PBEsol run on monoclinic Cu2Au4Sr3 (space group C2/m) finished: density of states N(E) averaged over approximately E_F ± 0.4 eV = 0.389 states/eV per atom
LDA run on AgAuCu2F12 (space group C2) (remark: doubtful: it includes the strain energy of another functional's geometry) finished: formation energy per atom = -1.5 eV/atom
r2SCAN run on orthorhombic Al4ScAs3Se3 (space group Pmm2) finished: mass per unit volume = 3.658 g/cm3, average nearest-neighbor distance = 2.420 angstrom, a-axis lattice constant = 3.975 angstrom, b = 12.11 angstrom, length of lattice vector c = 5.794 angstrom, mean interatomic distance between aluminum and its 4 nearest neighbouring atoms = 2.438 angstrom
PBEsol run on orthorhombic Al5NiPdCa (space group Imm2) finished: density of states N(E) averaged over approximately E_F ± 0.2 eV = 0.342 states/eV per atom, G_VRH = 47.40 GPa, VRH Young's modulus = 120.6 GPa, Poisson's ratio (Hill) = 0.272, longitudinal acoustic velocity (polycrystalline average) = 6.080 km/s, S-wave velocity of the polycrystalline material = 3.401 km/s
HSE06 run on Ti3NbNi4 (space group I4mm) finished: calculated band-gap energy = 0.0 eV
r2SCAN run on tetragonal GaMnGe (space group P4/nmm), zirconium replacing manganese (ZrMn), dopant: Zr, 25% finished: a-axis lattice constant = 4.102 angstrom, length of lattice vector c = 6.150 angstrom, mean distance between the dopant and its 12 nearest neighbours = 2.822 angstrom, change in cell volume per atom = 8.907 %
r2SCAN run on BaPdAg2Ga4 (space group R-3m), (10-10) surface, 6.3 Å film finished: density of states N(E) averaged over approximately E_F ± 0.2 eV = 0.369 states/eV per atom
HSE06 run on pyrochlore calcium pyroniobate, ruthenium replacing calcium (RuCa), 1 out of 8 finished: calculated largest energy gap near the Fermi level = 1.361 eV, calculated gap between the highest occupied and lowest unoccupied levels = 1.361 eV, net spin magnetic moment per cell = 4 μ_B, largest single-site spin moment (m_max) = 2.633 μ_B [measured: undoped Ca2Nb2O7 (phase not stated): band gap 4.3 eV (powder)]
BEEF-vdW run on orthorhombic NiInO3 (space group Pnma) finished: magnetic moment = 0.2 Bohr magnetons per atom
r2SCAN run on cubic Cu3AsSe4 (space group P-43m), antimony replacing arsenic (SbAs), 1 out of 8 finished: density of states N(E) averaged over approximately E_F ± 0.4 eV = 0.405 states/eV per atom
HSE06 run on orthorhombic Ga2CuZnEu (space group I212121) (remark: doubtful: it includes the strain energy of another functional's geometry) finished: ΔE_mix vs. P4/nmm EuCu2Ga2 and P4/nmm EuZn2Ga2 = -0.298 meV/atom
WC run on tetragonal Ni3CoSc4 (space group P4/mmm), (110) surface plane, 11.0-Å-thick slab finished: WF = 3.2 eV
r2SCAN run on tetragonal MoZr2Si2 (space group P4/mbm), neutral zirconium vacancy (VZr), calculated in a cell of 30 atoms finished: mean outward relaxation of the nearest neighbours around the defect = -0.120 angstrom, maximum atomic displacement in the host lattice = 0.190 angstrom
EV93 run on MnAu2Ag6 (space group C2/m), (001) surface, 6.0 Å film finished: WF = 3.8 eV
PBEsol run on tetragonal Zn2Au2La (space group I4/mmm) finished: density of states N(E) averaged over approximately E_F ± 0.4 eV = 0.549 states/eV per atom
HSE06 run on tetragonal Zn3Zr2Hf (space group P4/mmm), neutral interstitial oxygen (O_i), supercell size: 24 atoms, reference: pure elements (remark: doubtful: it includes the strain energy of another functional's geometry) finished: energy of formation = -3.4 eV
HSE06 run on rhombohedral Al4GaN2As3 (space group R3m), (11-20) surface plane, 3.7-Å-thick slab (remark: doubtful: it includes the strain energy of another functional's geometry) finished: surface energy γ = 0.1 J m-2
r2SCAN run on monoclinic Sn6Ge7Si3 (space group Pm), neutral germanium vacancy (VGe) (site 2 of 7), supercell size: 32 atoms, reference: pure elements (remark: doubtful) finished: energy of formation = 2.0 eV
PBEsol run on tetragonal Au2Ni (space group I4/mmm), palladium replacing gold (PdAu), 1 out of 18 finished: substitution energy = -0.1 eV
WC run on hexagonal MnK6Te4 (space group P63mc) finished: calculated largest energy gap near the Fermi level = 1.603 eV, calculated gap between the highest occupied and lowest unoccupied levels = 1.603 eV
HSE06 run on NiCdF4, (010)-oriented slab, ~10 Å thick ({110} of the parent tetragonal lattice), outermost F replaced by H finished: magnetic moment = 0.3 Bohr magnetons per atom
PBEsol run on monoclinic Pt2NiCoZr4 (space group Pm) finished: density of states N(E) averaged over approximately E_F ± 0.4 eV = 0.784 states/eV per atom, G_VRH = 42.40 GPa, VRH Young's modulus = 117.2 GPa, frequency of the highest optical mode at Γ in the computed cell = 215.0 1/cm, ΔE_mix vs. Pmc21 Zr2CoPt and Pmc21 Zr2NiPt = -4.501 meV/atom, Poisson's ratio (Hill) = 0.382
LDA run on tetragonal Ni4MgP2 (space group P42/mnm), aluminum replacing magnesium (AlMg), 1 out of 4 (remark: doubtful: it includes the strain energy of another functional's geometry) finished: substitution energy = 1.2 eV
PBEsol run on rhombohedral Ni3PtSc4 (space group R-3m), (11-20) surface plane, 8.9-Å-thick slab finished: WF = 3.6 eV
r2SCAN run on Ni3GeSi, (11-20)-oriented slab, with a thickness of about 8 Å, orientation given in the ordered crystal's own axes finished: calculated band-gap energy = 0.0 eV
PBEsol run on Sc2Te (space group C2/m), (100) surface, 15.0 Å film finished: density of states N(E) averaged over approximately E_F ± 0.2 eV = 1.115 states/eV per atom
HSE06 run on trigonal InScN2 (space group P3m1) finished: calculated largest energy gap near the Fermi level = 2.195 eV, calculated gap between the highest occupied and lowest unoccupied levels = 2.195 eV
BEEF-vdW run on Ba2Zn3In2 (space group C2/m), Ga substituting for Zn (4-fold site), 1 in 12 finished: density of states N(E) averaged over approximately E_F ± 0.4 eV = 0.714 states/eV per atom
MACE-MPA-0 (machine-learned potential) run on Ru2PtNiAl4 (space group P4mm) finished: c44 = 99.31 GPa, Poisson's ratio (Hill) = 0.296, longitudinal acoustic velocity (polycrystalline average) = 5.956 km/s, S-wave velocity of the polycrystalline material = 3.206 km/s, Debye temperature from elastic constants = 448.2 K
EAM (force field) run on orthorhombic Ni6Pt5Co (space group Immm) finished: lowest q = 0 optical phonon frequency ν_opt (minus sign if imaginary) = 68.83 1/cm
r2SCAN run on SrCuS2 (space group Cmcm), (001) surface, 6.8 Å film finished: WF = 4.1 eV
r²SCAN+rVV10 run on tetragonal TaHfSe (space group P4/nmm), nanosheet, 1-layer slab (remark: doubtful: it includes the strain energy of another functional's geometry) finished: formation energy per atom = -0.8 eV/atom